Compound & Case & Functional & Remark & Shortest bond length Ga-O [Å] & Longest bond length Ga-O [Å] & Bond length Ga-O (to the adsorbate) [Å] \\
\hline
clean surface of InGaZnO$_{4}$ in the amorphous phase & surface Ga atom (bonded to 4 O, and to O of the adsorbate; 2.2 Å below the adsorbate-free surface's top heavy atom) beside intact adsorbed RuO4, adsorbed at a surface density of 0.86 × 10¹⁴ per cm² & r2SCAN+rVV10 & one small patch, and a learned potential made the glass & 1.82 & 1.93 & 2.24 \\